r2SCAN-D4//ωB97X-D3(BJ) gives gaseous CHBr (name: bromomethylene) (remark: this method's mean absolute error is over its lab check's limit; a ground state's spin is unsure) a vertical IE of 9.47 eV.

PBE0-D3(BJ)//ωB97X-D3(BJ) gives gaseous NbCl4 (name: niobium tetrachloride) (remark: not checked against measurements) a vertical IE of 8.03 eV, an adiabatic ionization energy of 7.77 eV, an EA_v of 2.16 eV, an adiabatic EA of 2.55 eV and an anion vertical electron detachment energy (VEDE) of 2.93 eV.

ωB97M-V//ωB97X-D3(BJ) gives gaseous TeI2 (name: tellurium diiodide) (remark: not checked against measurements) a vertical IE of 8.23 eV, an adiabatic ionization energy of 8.25 eV and an adiabatic EA of 2.64 eV.

PBE0-D3(BJ)//ωB97X-D3(BJ) gives gaseous SnH3(NiPr2) (name: (diisopropylamido)trihydridotin) (remark: not checked against measurements) a vertical IE of 7.40 eV and an adiabatic ionization energy of 6.96 eV.

B2GP-PLYP-D3(BJ)//ωB97X-D3(BJ) gives gaseous PI (name: phosphorus monoiodide) (remark: not checked against measurements) a vertical IE of 8.61 eV, an adiabatic ionization energy of 8.57 eV, an EA_v of 1.23 eV, an adiabatic EA of 1.36 eV and an anion vertical electron detachment energy (VEDE) of 1.39 eV.

CCSD(T)//ωB97X-D3(BJ) gives gaseous SiFCl (name: chlorofluorosilylene) a vertical IE of 10.57 eV, an adiabatic ionization energy of 10.12 eV and an adiabatic EA of 0.74 eV.

B2GP-PLYP-D3(BJ)//ωB97X-D3(BJ) gives gaseous ZrF2(NMe2) (name: (dimethylamido)difluorozirconium) (remark: not checked against measurements) a vertical IE of 6.77 eV, an adiabatic ionization energy of 6.65 eV, an EA_v of 0.54 eV, an adiabatic EA of 0.60 eV and an anion vertical electron detachment energy (VEDE) of 0.62 eV.

r2SCAN-D4//ωB97X-D3(BJ) gives gaseous PbS (name: lead monosulfide) (remark: not checked against measurements) a vertical IE of 9.11 eV, an adiabatic ionization energy of 8.79 eV, an EA_v of 1.03 eV, an adiabatic EA of 1.18 eV and an anion vertical electron detachment energy (VEDE) of 1.20 eV.

CCSD(T)//ωB97X-D3(BJ) gives gaseous B2Cl4 (name: diboron tetrachloride) a vertical IE of 10.82 eV, an adiabatic ionization energy of 10.02 eV and an adiabatic EA of 1.80 eV.

B2GP-PLYP-D3(BJ)//ωB97X-D3(BJ) predicts that gaseous W(C2H4)(CO)4 (name: tetracarbonyl(ethylene)tungsten) (remark: not checked against measurements) has a vertical IE of 8.02 eV, an adiabatic ionization energy of 7.91 eV, an EA_v of 1.06 eV, an adiabatic EA of 1.72 eV and an anion vertical electron detachment energy (VEDE) of 2.23 eV.

B2GP-PLYP-D3(BJ)//ωB97X-D3(BJ) predicts that gaseous HfO2 (name: hafnium dioxide) (remark: not checked against measurements) has a vertical IE of 9.40 eV, an EA_v of 1.97 eV, an adiabatic EA of 2.05 eV and an anion vertical electron detachment energy (VEDE) of 2.12 eV.

PBE0-D3(BJ)//ωB97X-D3(BJ) predicts that gaseous LaMe2(OH) (name: hydroxodimethyllanthanum) (remark: not checked against measurements) has a vertical IE of 7.75 eV, an adiabatic ionization energy of 7.06 eV, an EA_v of 0.57 eV, an adiabatic EA of 0.61 eV and an anion vertical electron detachment energy (VEDE) of 0.69 eV.